First-principles data

crystal	case	theory	remark	elastic constant C11 [GPa]	elastic constant C12 [GPa]	elastic constant C13 [GPa]	elastic constant C33 [GPa]	elastic constant C44 [GPa]
ZnO (wurtzite), Li content 8.33% and Sc content 8.33% of cation sites	fully relaxed, single Zn40Li4Sc4O48 SQS, single domain	HSE	not checked against measurements	192	109	90	159	42
AlN (wurtzite), Ga content 8.33% and La content 8.33% of cation sites	fully relaxed, single Al40Ga4La4N48 SQS, single domain	LDA	not checked against measurements	325	139	113	324	86